Calculated properties

surface reaction MoBr2(ads) + H(ads) → MoBr(ads) + HBr(ads) on Mo(321)
functional: optB88-vdW//rev-vdW-DF2
remark: the same calculation in rev-vdW-DF2 missed its lab check; the path may rise further; only an estimate, as no saddle converged
Ea relative to separately adsorbed reactants: 3.28 eV

the reaction Ti(C2H5)CpCl2* + H* → TiCpCl2* + C2H6* on Al-terminated γ-TiAl(110)
functional: rev-vdW-DF2
remark: this method missed its lab check; the barrier may be far too high, as the path may not begin at the reactant's lowest pose
Ea relative to separately adsorbed reactants: 1.36 eV